Simulation summary

monoclinic HfO2 (P21/c), Ta-Mg pair (Ta_Hf–Mg_Hf) / DFT-HSE06 / binding energy for (Mg_Hf–Ta_Hf)^1- formed from Mg_Hf^2- + Ta_Hf^1+ (energy cost of separating the pair): 0.60 eV / binding energy for (Mg_Hf–Ta_Hf)^2- formed from Mg_Hf^2- + Ta_Hf^0 (energy cost of separating the pair): 0.12 eV / binding energy for (Mg_Hf–Ta_Hf)^3- formed from Mg_Hf^2- + Ta_Hf^1- (energy cost of separating the pair): -0.32 eV